Compound; Space group; Case; Functional; N(E) within ~0.2 eV of E_F [states/eV per atom]; Fermi-surface average of v_F [10⁵ m/s]
Cu3Ti; Fm-3m, no. 225; cell parameters taken from VCu3; DFT-PBEsol; 0.673; 3.458